Simulation summary

crystal	symmetry	system	theory	remark	result	measured
TiIn2AlO6 (titanium indium aluminum oxide)	R3	(0001) plane strained biaxially by +1%	r2SCAN	-	unit cell dimension a 5.307 angstrom; lattice constant c 13.60 angstrom; mass per unit volume 6.013 g/cc; mean NN distance 1.987 angstrom; shortest In–neighbor distance in the first coordination shell 2.134 angstrom; longest In bond length in the first coordination shell 2.318 angstrom	-
V3W2	R-3m	-	SevenNet-l3i5 (machine-learned potential)	-	lowest q = 0 optical phonon frequency ν_opt (minus sign if imaginary) 105.7 cm^-1	-
Ti2HfVN4	R3m	+3% biaxial strain in the (0001) plane	GFN1-xTB (tight binding)	doubtful: it relaxed to a cell whose proportions differ from the given one's by over 8%	strain energy E_s 24.02 meV/atom; mean in-plane normal stress in the tension-positive convention 12.87 GPa	-
PuSi3 (plutonium silicide)	Pm-3m	-	HSE06	not the ground state	spin polarisation of the electronic states near the Fermi level 13.79 %; maximum local spin moment 4.660 Bohr magnetons	-
MgLuCu2 intermetallic	Amm2	-	HSE06	-	average volume per atom 19 Å3/atom	-
SrCdO2 (strontium cadmium oxide)	P4/mmm	-	PBEsol	-	bulk modulus 111 GPa	-
C6H2Ga2Cl2O4	P-1	uniaxially strained by +1.6% along [100]	LDA	-	calculated smallest direct gap 1.368 eV	-
TiPtAl2	P4/mmm	-	r2SCAN	-	electronic DOS in a window of about ±0.2 eV centered on the Fermi energy 0.337 states/eV per atom; average band velocity magnitude at E_F 4.417 10⁵ m/s	-
Zr2FeCo2 intermetallic	Immm	-	WC	-	calculated bandgap energy 0.0 eV	-
TiMoTaC3	P3m1	at 16 GPa	vdW-DF3-opt2	-	average volume per atom 10 Å3/atom	-
BaMg2Au2	I4/mmm	-0.75% uniaxial strain along [001]	LDA	-	electronic DOS in a window of about ±0.2 eV centered on the Fermi energy 0.466 states/eV per atom; strain energy E_s 0.200 meV/atom; longitudinal stress in uniaxial tension (+) or compression (−) -0.353 GPa	-
LiCo2SbSe4	I-42m	-	LDA	-	calculated bandgap energy 0.0 eV	-
MgZrZn intermetallic	P4/nmm	-	r2SCAN	-	electronic DOS in a window of about ±0.2 eV centered on the Fermi energy 0.523 states/eV per atom	-
SrIn4Ge3 (strontium indium germanide)	P4/mmm	-	HSE06	-	electronic DOS in a window of about ±0.2 eV centered on the Fermi energy 0.345 states/eV per atom	-
Li2CaGeSe4	I-42m	-	GW (G0W0@HSE06)	-	calculated bandgap energy 2.8 eV	-
Co3Ge	Cmcm	no spin	SOGGA11	-	electronic DOS in a window of about ±0.2 eV centered on the Fermi energy 2.323 states/eV per atom; ΔE vs. the FM-initialized calculation 103.0 meV per Co atom	-
C20H16Br4FeS8Se8	P-1	(010) plane strained biaxially by -0.8%	rVV10	-	calculated bandgap energy 0.0 eV	-
MgZn5S4Te2	R3	-	evGW0@r2SCAN	-	calculated bandgap energy 2.9 eV	-
CuAu-I-type PtMn	-	-	LDA	-	maximum local spin moment 2.991 Bohr magnetons; orbital moment m_orb of the most strongly magnetic element 0.073 Bohr magnetons	ordered moment 4.3 μB (for Mn, atomically ordered)
Fe2Pt3Pd2 intermetallic	C2/m	constrained to the Fe2Pt3Ni2 lattice	HSE06	-	calculated bandgap energy 0.0 eV	-
Na2MgGeS4	I-42m	-	LDA	-	average volume per atom 19 Å3/atom	-
Ta7Mo intermetallic	I4/mmm	(001) plane strained biaxially by +0.5%	LDA	-	electronic DOS in a window of about ±0.2 eV centered on the Fermi energy 1.225 states/eV per atom	-
KAlO2	Pbca	-0.8% biaxial strain in the (001) plane	PBEsol	without LO-TO splitting	highest-frequency Γ mode without LO–TO splitting 904 cm^-1	-
Nb2V2PdIn intermetallic	Cmm2	uniaxially strained by -1.6% along [010]	SevenNet-l3i5 (machine-learned potential)	doubtful: it relaxed to a cell whose proportions differ from the given one's by over 8%	strain energy E_s 1.266 meV/atom; longitudinal stress in uniaxial tension (+) or compression (−) -1.518 GPa	-
VCo3	I4/mmm	-	mBEEF	doubtful: it includes the strain energy of another functional's geometry	formation enthalpy -0.2 eV/atom	-
La2Co2ZnCd	P-3m1	-	MACE-MPA-0 (machine-learned potential)	-	average volume per atom 22 Å3/atom	-
LiBa2AuAs2	P-6m2	-	PBEsol	-	elastic constant C33 69.11 GPa; elastic constant C44 29.79 GPa; Poisson's ratio (Hill) 0.236; polycrystalline longitudinal elastic wave velocity v_l 3.728 km/s; transverse elastic wave velocity in the polycrystal 2.191 km/s; elastic Debye temperature θ_D 243.0 K	-
Nb2Mn2FeAl intermetallic	Cmcm	-	PET-OMat-S (machine-learned potential)	-	formation enthalpy -0.3 eV/atom	-
BaAu3Si (barium gold silicide)	P4/nmm	-	WC	-	electronic DOS in a window of about ±0.2 eV centered on the Fermi energy 0.494 states/eV per atom	-
CBr2Se4	Pna21	+1.5% uniaxial deformation along [010], cell otherwise fixed	rVV10	doubtful: it relaxed to a cell whose proportions differ from the given one's by over 8%	orientationally averaged effective hole mass (harmonic average) 2.961 m_e; strain energy E_s 0.339 meV/atom; longitudinal stress in uniaxial tension (+) or compression (−) 0.261 GPa	-
Sn3STe2	Cm	-	optB88-vdW	doubtful	electron effective mass m* 0.15 m_e	-
Ag8Ni intermetallic	I4/mmm	-	r2SCAN+rVV10	-	average volume per atom 16 Å3/atom	-